DFT results

| Formula | Space group | System | Theory | Remark | Result |
|---|---|---|---|---|---|
| free-standing (0001) film of 4 cation layers cut from hexagonal (P-3m1) La2O3 | - | bare slab, Miller indices for a 3.9 × 3.9 × 6.1 Å cell | r2SCAN+rVV10 | not checked against measurements | eff. coordination no., cation layer 1 from the surface, avg. of both faces 4.8; eff. coordination no., cation layer 2 from the surface, avg. of both faces 6.0 |
| α-cristobalite SiO2(101) slab bearing 4.9 single silanols (≡Si-OH) per square nanometer of surface | - | band of the Mo-Cl stretch of Cl bonded to Mo (one mode per cell) at the reacting site after the step O-MoCl4* + H2O + H2O → O-MoCl3(OH)* + HCl + H2O (earlier: MoCl5 binds at O-H and loses Cl as HCl), cell area 1.6 nm² | r2SCAN+rVV10 | not checked against measurements; the product may have lower forms; less sure, as it couples to atoms that were held | infrared intensity per cell for polarization perpendicular to the surface 15 km/mol |
| amorphous ternary oxide containing indium and gallium in a mole ratio of 1 to 5 | - | O atom (bonded to 3 Ga; 2.91 Å from the defect) at an O vacancy (charge +2; the missing O was bonded to 1 In and 2 Ga; nearest metals Ga at 2.0 Å, In at 2.4 Å, Ga at 2.5 Å, Ga at 3.4 Å and Ga at 3.7 Å) | HSE06 on r2SCAN geometries | such values missed their lab check; a learned potential made the glass; the structure isn't a minimum in HSE06; includes a lasting rearrangement of the glass | electric quadrupole coupling constant C_Q of the O-17 nucleus 6.20 MHz |
| amorphous InGaZnO4 of low density (5.53 g/cm³) | - | O atom (bonded to 1 In, 1 Ga and 2 Zn at 1.90 to 2.32 Å), defect-free, quenched sample 1 | LAK on r2SCAN geometries | such values missed their lab check; a learned potential made the glass; the sign means little, as η is near 1 | electric quadrupole coupling constant C_Q of the O-17 nucleus -1.00 MHz |
| amorphous mixed oxide of indium, gallium and zinc in the atomic proportions 4:1:1 | - | O atom (bonded to 4 In; 2.76 Å from the defect) at an O vacancy holding two H (charge 0; as two H on metals; the missing O was bonded to 4 In; nearest metals In at 2.2 Å, In at 2.2 Å, In at 2.2 Å, In at 2.3 Å and In at 3.7 Å) | LAK on r2SCAN geometries | such values missed their lab check; a learned potential made the glass; includes a lasting rearrangement of the glass | electric quadrupole coupling constant C_Q of the O-17 nucleus -2.67 MHz |
| clean Mo(110) compared with amorphous SiO2 with an OH density of 4.1 nm⁻² | - | initial uptake of MoCl5 after the inhibitor pyridine (100 Pa; a full layer wherever it stays), precursor gas at 10 Pa | transition-state theory on optB88-vdW//r2SCAN+rVV10 (no better than guessing on published processes) | r2SCAN+rVV10 missed its lab check on sticking probabilities; first steps on ideal surfaces, not a film's selectivity; one patch of a glass that a learned potential made; the slab has a lower form; this approach missed its lab check on selectivity; uptake on Mo(110) may be too high; uptake on SiO2 may be too low | orders of magnitude by which uptake on Mo(110) is faster than on SiO2 at 250 °C 0.0 |
| MoCl2 adsorbed on the Mo(110) surface precovered with 7.1 × 10^14 Cl atoms/cm² | - | surface cell area 1.12 nm² | rev-vdW-DF2 | the layer rearranges into a higher form than its reference, and a lower one may exist | net atoms-in-molecules (AIM) charge of the adsorbate -0.38 e; change in surface work function after adsorption 0.31 eV; highest harmonic wavenumber of the adsorbate 372 cm⁻¹ |
| the reaction CCHCHCHCHC* → 2 CHCHC* on Ir(111) | - | - | rev-vdW-DF2 | this method missed its lab check | intrinsic activation energy of the surface step, from the adsorbed reactant 1.60 eV |
| Ag at an W site in a-W36Si14N50 | - | unweighted average over sites | RPBE on r2SCAN geometries | not checked against measurements; a learned potential made the glass; some hops end in hardly any well; the glass settled further at some sites; sites were chosen for an easy hop of the host's atom | activation barrier for a jump into an adjacent vacant W site 0.44 eV |
| perovskite (SrTiO3)_4 containing 1 substitutional Ba at Sr positions | - | (111) film at 0% biaxial strain, space group Pm, pseudocubic axes a ≤ b ≤ c, single domain at 0 K and fixed strain | GGA-PBEsol | the same calculation in r2SCAN+rVV10 missed its lab check; for one orientation of the dopants; seems to include a switch that may be irreversible; the cell is polar, so this may be a frozen ferroelectric's response; omits the quantum motion that keeps real SrTiO3 non-polar | effective out-of-plane k value over ±1 MV/cm 373; change in out-of-plane polarization from 0 to 1 MV/cm, for the stiffer sign of the field 21.55 μC/cm2; energy stored per unit volume at a through-thickness field of 1 MV/cm of the stiffer polarity 4.38 J/cm³ |
| Ru(0001) (clean surface) | - | reaction Ru(tmm)(CO)3 → Ru(tmm)(CO)2* + CO* (Ru(tmm)(CO)3 = tricarbonyl(trimethylenemethane)ruthenium) at a full inhibitor layer of 1-hexyne (bound by BuCCH → C6H9* + ½ H2; 6.3 per nm²), less one molecule per cell,, 1.57 nm² supercell | optB88-vdW//r2SCAN+rVV10 | not checked against measurements; other bonds change too; the top may be a constrained point on the way into the layer | apparent barrier (transition state vs. separated reactants) 3.39 eV; transition-state energy difference between the inhibited and uninhibited surfaces (inhibited − uninhibited, each at its best site) 6.54 eV |
| the gas-phase oxidative addition CuCl + CH3OH → CuH(CH3O)Cl | - | - | transition-state theory with Eckart tunneling on CCSD(T)//ωB97X-D3(BJ) | the same calculation in ωB97M-V missed its lab check on rates; needs a change of spin, so may be far slower; may be far slower at low pressure; the pair may be trapped as a complex; a path in another spin may be far faster; its basis overbinds saddles with such heavy atoms, so the barrier is probably too low | log10 k (k in cm³ molecule⁻¹ s⁻¹, 100 °C, triplet path, high-pressure limit) -50.2; log10 k (k in cm³ molecule⁻¹ s⁻¹, 200 °C, triplet path, high-pressure limit) -42.3; log10 k (k in cm³ molecule⁻¹ s⁻¹, 300 °C, triplet path, high-pressure limit) -37.0; log10 k (k in cm³ molecule⁻¹ s⁻¹, 400 °C, triplet path, high-pressure limit) -33.3 |
| gaseous GeH2F⁻ | - | singlet, anion of: fluorogermyl radical | ωB97X-D3(BJ) | - | centre-to-ligand Ge–H distance 1.620 angstrom; germanium–fluorine distance 1.859 angstrom; F-Ge-H bond angle 96 degrees; hydrogen–germanium–hydrogen angle 92 degrees |
| bilayer of H-MoSTe (S-Mo-Te from the bottom) on MoSe2 in AbA AbA stacking | - | stacking listed bottom to top, anions in uppercase, layers strained to a common in-plane lattice constant | LDA | not checked against measurements | total energy minus that of the AbA BcB stacking sequence 89.66 meV per unit cell; vertical separation between the closest atomic planes of neighboring layers 3.682 angstrom; electrostatic potential step Δφ across the slab (vacuum above minus below) 1350.5 mV |
| hexagonal Hf | P6_3/mmc, No. 194 | N_i migration, fastest diffusion direction, nearly isotropic, p(NH3) = p(H2) = 1 bar, assuming a dilute solution and no compound formation | r2SCAN+rVV10 + harmonic transition-state theory on rescaled r2SCAN geometries and vibrations | the same calculation in r2SCAN missed its lab check on diffusivities; beyond the dilute limit, so only a formal value | log10 permeability in atoms/(m·s) at 100 °C 36.4; log10 permeability in atoms/(m·s) at 400 °C 30.8; log10 permeability in atoms/(m·s) at 800 °C 28.5 |
| conversion 2 MoOF4 (solid) → Mo2F8O2 (gas) | - | chain-type crystal, SG P21/c, 8 f.u./primitive cell | r2SCAN+rVV10//rev-vdW-DF2 | the same calculation in rev-vdW-DF2 missed its lab check on differences between like compounds | E_sub (no ZPE or thermal corrections) 98.2 kJ mol⁻¹; molar sublimation enthalpy Δ_subH_m(298 K) 93.3 kJ mol⁻¹ |